Simulation summary

Calculations on Nb5Sn4 [I4/m] with LDA yield a bulk modulus of 110 GPa.
Calculations on Li3LaN2 [Ia-3] with r²SCAN yield a bulk modulus of 71 GPa.
Calculations on trigonal CdCl2 [P-3m1, No. 164] with r2SCAN+rVV10 yield a bulk modulus of 23 GPa.
With r2SCAN+U, we obtain for monoclinic FeTi4Sn3O16 [C2/m, No. 12] a bulk modulus of 206 GPa.
Calculations on orthorhombic TaVNi [Cmcm, No. 63] with r²SCAN yield a bulk modulus of 210 GPa.
Calculations on cubic YbPdAuIn [F-43m, No. 216] with PBEsol yield a bulk modulus of 101 GPa.
With r2SCAN+rVV10, we obtain for orthorhombic Pb3SnTe4 [Pmm2, No. 25] a bulk modulus of 40 GPa.
With r²SCAN, we obtain for triclinic Ni6RhZn3Ga2 [P1, No. 1] a bulk modulus of 185 GPa.